Calculated properties

Formula  Space group  Method  Energy of formation [eV per atom]
Hg₂P₂Se₆  C2/c, no. 15  r2SCAN+rVV10  -0.19
TiMn₂Mg₃O₆  C2, no. 5  r2SCAN+U  -2.57
Cu₂NiCo₇  R-3m, no. 166  r2SCAN  0.04
GaLiF₄  C222₁, no. 20  r2SCAN  -2.98
CoBa₄O₅  R-3m, no. 166  r2SCAN+U  -2.46
LiBeP  P4/nmm  LAK  -0.62
SnTe₂S₆  P-3, no. 147  r2SCAN+rVV10  -0.14
Sn₃S₁₃  P2₁/m, no. 11  r2SCAN+rVV10  -0.27